formula; symmetry; system; theory; remark; result
chalcopyrite CuBSe2; -; (110) facet, 3.7 Å thick; HSE06+BSE; -; "lowest direct exciton binding energy 1.268 eV; spectral position of the lowest-energy bright exciton 1.873 eV"
L12 Pd3Fe; -; Bi-on-Fe substitution, on 1 of 8 sublattice sites; MS-PBEl; doubtful: it includes the strain energy of another functional's geometry; substitution energy E_sub -0.07 eV
Ba2CaMg3; P4/mmm; Sr substituting for Ca, 1 in 4; rMS-RPBEl; -; substitution energy E_sub 0.03 eV
orthorhombic IrZrP; Pnma, no. 62; (100) facet, 9.7 Å thick; r2SCAN; -; DOS within ~0.2 eV of E_F 0.342 states/eV per atom
orthorhombic Zn5Rh5Sr2; Pmmm, no. 47; neutral missing Sr atom (next to 12 Rh and 6 Zn), 24-atom supercell, elemental reference states; PBEsol; -; ΔE_f 3.73 eV
tetragonal AlGa2PSb2; I-4m2, no. 119; -; PBEsol; -; "calculated widest band gap in the vicinity of the Fermi level 0.448 eV; calculated energy gap between occupied and unoccupied states 0.448 eV"
rhombohedral YKTe2; R-3m, no. 166; (10-10) facet, 7.7 Å thick; LDA; -; E_vac − E_CBM 4.19 eV
monoclinic Ba4PI5; C2/m, no. 12; -; PET-OMAD-S (machine-learned potential); -; "G_H 7.43 GPa; aggregate Young's modulus Y (VRH) 18.78 GPa; Hill-averaged Poisson ratio 0.263; longitudinal sound velocity v_l (polycrystalline) 2.299 km/s; v_t (polycrystal) 1.303 km/s; elastic Debye temperature θ_D 120.3 K"
HfNbPd; P4/nmm; (100) surface, 5.1 Å film; r2SCAN+D3(BJ)-ATM+SOC; -; work function φ 3.72 eV
monoclinic Sn3InAg; C2/m, no. 12; (001) facet, 11.6 Å thick; HSE06; doubtful: it includes the strain energy of another functional's geometry; specific surface energy 0.44 J m-2
trigonal In3Pd4Mg2; P-3m1, no. 164; (11-20) facet, 4.5 Å thick; vdW-DF2; -; work function φ 4.37 eV
Tl2Te3; C2/c; (010) surface, 9.7 Å film; HSE06; -; E_vac − E_CBM 3.69 eV
monoclinic ZnCsBr3; C2/m, no. 12; -; LDA; doubtful: it relaxed to a cell whose proportions differ from the given one's by over 8%; "v_t (polycrystal) 1.273 km/s; elastic Debye temperature θ_D 134.8 K"
TaSnS3Se; P3m1; -; r2SCAN+D3(BJ); -; "lattice parameter a 3.546 Å; lattice constant c 12.00 Å"
tetragonal Zn3IrSc4; P4/mmm, no. 123; W-on-Sc substitution, on 1 of 16 sublattice sites; HISS; -; DOS within ~0.4 eV of E_F 0.381 states/eV per atom
tetragonal CuPtCo; I4mm, no. 107; (100) facet, 4.0 Å thick; PBEsol; -; "average nearest-neighbor distance ⟨d_NN⟩ 2.400 Å; slab thickness between the outermost nuclei 3.130 Å; minimum atomic pair distance r_min 2.080 Å"
monoclinic Pb3SSe2; C2/m, no. 12; -; PBEsol; -; "lattice parameter a 7.392 Å; lattice constant b 4.268 Å; lattice constant c 10.45 Å; theoretical density 8.174 g/cm³; average nearest-neighbor distance ⟨d_NN⟩ 3.005 Å; average distance d_avg from Se to the 6 nearest atoms 3.044 Å"
Zr2Rh2Ag; P4/mbm; -; SevenNet-l3i5 (machine-learned potential); without LO-TO splitting; highest phonon wavenumber at q = 0 (without LO–TO splitting) 227 cm^-1
tetragonal InSc4Y3N8; P-4m2, no. 115; P-on-N substitution (site 2 of 4), on 1 of 16 sublattice sites; HSE06; -; "calculated widest band gap in the vicinity of the Fermi level 0.828 eV; calculated energy gap between occupied and unoccupied states 0.828 eV"
zinc aluminate spinel; -; Cd-on-Al substitution, on 1 of 16 sublattice sites; r2SCAN; -; "calculated widest band gap in the vicinity of the Fermi level 3.955 eV; calculated energy gap between occupied and unoccupied states 0.000 eV"
Sc10Ga3As3; P-62m; Zn substituting for Ga, 1 in 6; LDA; -; DOS within ~0.4 eV of E_F 0.834 states/eV per atom
monoclinic MnTi3O8; Cm, no. 8; -; r2SCAN0; -; net magnetic moment μ 0.25 Bohr magnetons per atom
TiNiSnS3; -; sheet; mBEEF; -; DOS within ~0.4 eV of E_F 0.305 states/eV per atom
tetragonal FeTaTi2; P4/mmm, no. 123; (110) facet, 12.6 Å thick; BEEF-vdW; doubtful: it includes the strain energy of another functional's geometry; specific surface energy 2.25 J m-2
tetragonal TiZr4HfSi4; P4/m, no. 83; -; r2SCAN; -; "lattice parameter a 6.961 Å; lattice constant c 3.735 Å"
tetragonal In6ScY; P4/mmm, no. 123; Ge-on-In substitution (next to 8 In and 4 Y), on 1 of 24 sublattice sites; HSE06; -; DOS within ~0.4 eV of E_F 0.366 states/eV per atom
Sn4TiS5Se5; -; Bi-on-S substitution (site 1 of 5) in a sheet, on 1 of 10 sublattice sites; PBEsol; doubtful: it relaxed to a cell whose proportions differ from the given one's by over 8%; work function φ 4.98 eV
BaSrZnBi2; Cmc21; -; r2SCAN; -; formation enthalpy -0.89 eV/atom
trigonal Zn2HgBe3Te6; P3m1, no. 156; neutral missing Te atom (next to 3 Be and 1 Hg), 36-atom supercell, elemental reference states; PBEsol; doubtful: a label or description may not fit the structure that was computed; ΔE_f 2.05 eV
WMo2Al8; C2/m; (100) surface, 4.5 Å film; r2SCAN; -; specific surface energy 2.24 J m-2
trigonal Sn3Zr2S5Se5; P3m1, no. 156; Br-on-S substitution (site 3 of 5), on 1 of 15 sublattice sites; r2SCAN+D3(BJ); -; substitution energy E_sub 0.12 eV
cubic MoYRa2O6; Fm-3m, no. 225; neutral missing O atom, supercell of 30 atoms; r2SCAN; -; largest displacement of a host atom 0.084 Å